First-principles data

Formula & Symmetry & Functional & Upper limit of the Fermi level under n-type doping, measured down from the CBM [eV] & p-type doping limit above the VBM [eV] \\
\hline
Zn4BeS5 & I-4m2 & the study of doping limits (r2SCAN+rVV10, against HSE06's band edges) & 0.83 & -0.28 \\